Simulation summary

Crystal	Case	Theory	Remark	Energy of molecular adsorption, with negative values meaning bound [eV]
amorphous SiO2 surface bearing 4.1 OH groups per nm²	MoO2Cl2 adsorbed on a full inhibitor layer of butyl(dimethylamino)dimethylsilane (bound by SiMe2(nBu)(NMe2) + H* → SiC6H15* + C2H7N; 2.1 per nm²), less one molecule per cell,, 1.45 nm² cell	rev-vdW-DF2//r2SCAN+rVV10	not checked against measurements; one patch of a glass that a learned potential made; the slab has a lower form	-0.53